Simulation summary

Al$_2$SiTe(110) surface (I$\bar{4}$2d) by r2SCAN+rVV10 -> ionization potential (IP) 5.1 eV
Sc$_2$N (Fd$\bar{3}$m) by r2SCAN -> calculated energy gap 0.0 eV
Fe8Co2Ga (C2/m), (20-1) surface by r2SCAN -> work function φ 4.6 eV
Mn$_6$CoOs (Cmmm) by r2SCAN -> maximum magnetic moment on an individual atom 3.58 Bohr magnetons, saturation magnetic polarisation J$_s$ 0.95 T, unsigned degree of spin polarisation at E$_F$ 8 %, energy of the lowest non-ferromagnetic order relative to the ferromagnetic state -270 meV per magnetic atom
W$_2$AlB$_2$ (Cmmm) by r2SCAN -> formation energy per atom -0.3 eV/atom
Bi4SeS2 (R-3m) by r2SCAN+D4 -> bulk modulus K 35 GPa
YNiCuSi$_2$ (I$\bar{4}$m2) by r2SCAN -> formation energy per atom -0.7 eV/atom
LaNb$_8$O$_{14}$ (Pbam) by r2SCAN -> volume 12 Å3/atom
Ca$_3$Rh$_2$Bi$_3$ (Cmcm) by r2SCAN+rVV10 -> shear modulus 30 GPa, Young modulus 77 GPa
ordered CuIn$_{0.5}$Al$_{0.5}$Te$_2$ (I$\bar{4}$) by HSE06 -> volume 29 Å3/atom
MgAl$_2$Te$_2$S$_2$ (R$\bar{3}$m) by r2SCAN+rVV10 -> volume 26 Å3/atom
Li₂HgGeO₄ (I-42m) by AMSET without the carriers' screening of phonons (r2SCAN's bands fitted to HSE06's, with spin-orbit coupling) -> Fröhlich scattering fraction for electrons in the impurity-free crystal at 600 K 96 %, AMSET peak σS² along the most favourable axis divided by σS² along the least favourable axis at equal n-type doping and 600 K 1.1, peak n-type thermoelectric power factor S²σ at 600 K along the most favorable axis, from AMSET 2.0 μW/(cm K²), AMSET n-type conductivity at 600 K for n = 10¹⁹ cm⁻³ 24 S/cm, μ$_e$ (n = 10¹⁹ cm⁻³, 600 K, AMSET) 15 cm² V⁻¹ s⁻¹